Calculated properties

Compound	Symmetry	Case	Theory	Remark	Result
monoclinic Ni3CoHf6Si6	Cm, no. 8	+0.75% equibiaxial strain in (001)	DFT (PBEsol)	-	density of states N(E) averaged over approximately EF ± 0.4 eV 0.528 states/eV per atom; strain energy 1.690 meV atom⁻¹; average of the two in-plane principal stresses (tension taken as positive) 2.574 GPa
CoNiSi4	R-3m	-0.8% biaxial strain in the (0001) plane	r²SCAN+rVV10	-	density of states N(E) averaged over approximately EF ± 0.4 eV 0.171 states/eV per atom
hexagonal Nb4C3Hf	P63/mmc, no. 194	+3% equibiaxial strain in (0001)	DFT-LDA	-	density of states N(E) averaged over approximately EF ± 0.4 eV 0.640 states/eV per atom
C14 CrBe2	-	-0.8% equibiaxial strain in (10-10)	DFT (PBEsol)	doubtful	density of states N(E) averaged over approximately EF ± 0.4 eV 0.375 states/eV per atom
Hf6CN5	C2/m	-	optB88-vdW	-	density of states N(E) averaged over approximately EF ± 0.4 eV 0.250 states/eV per atom
WSiC2	Pm	+1.5% uniaxial strain along [010]	r2SCAN meta-GGA	-	density of states N(E) averaged over approximately EF ± 0.4 eV 0.315 states/eV per atom; strain energy 2.557 meV atom⁻¹; σ_uniaxial (tensile > 0) 4.859 GPa
monoclinic Ti2CN	C2/m, no. 12	ordered, space group C2/m	DFT (PBE)	-	density of states N(E) averaged over approximately EF ± 0.4 eV 0.312 states/eV per atom
tetragonal MnLa2Ba2O6	I4/mmm, no. 139	-1% axial strain in the [110] direction	DFT (PBEsol)	doubtful	density of states N(E) averaged over approximately EF ± 0.4 eV 0.203 states/eV per atom; spin polarisation near the Fermi level -37.01 %